* Sm2Ge2O7 (Fd-3m), ion: Cu, by: interstitial, directions: 1: a search for hops corrected in HSE06 (with a learned potential, which alone relaxed some or all structures) HSE06 diffusion barrier for interstitial copper along the most favourable path 1.73 eV
* HgY3Na3O7 (R3, #146), ion: Cu, by: interstitial, directions: 1: HSE06 (on a learned potential's structures, which DFT didn't relax again where its forces were small, with any size correction from that potential's own relaxations, and in HSE06's lattice) (remark: here with no correction for the supercell's size) HSE06 diffusion barrier for interstitial copper along the most favourable path 1.12 eV